HSE06 at r2SCAN's lattice gives the N–Ge complex (N_i–Ge_Si) in c-Si (charge +1, Cs symmetry, local vibrational mode: the 2nd highest of 2) a harmonic vibrational frequency (64-site supercell, single k-point) of 836 cm-1.
r2SCAN+rVV10 predicts that a gain peak (mostly the O-H stretch of weakly hydrogen-bonded OH bonded to Si; the lower in wavenumber of 2 such) in the infrared difference spectrum (after less before, reacting groups only, field normal to the surface, 20 cm-1 line width) of the step Hf-O-H* + HfCl4 → Hf-O-HfCl3* + HCl (earlier: HfCl4 binds at O-H and loses Cl as HCl, then H2O replaces the grafted group's Cl with OH, releasing HCl (three times)) on α-cristobalite SiO2(101) with 4.9 single silanols per nm² (1.6 nm² cell) (remark: such values missed their lab check in r2SCAN+rVV10; the product may have lower forms) has a ν̃_harm of 3641 cm-1.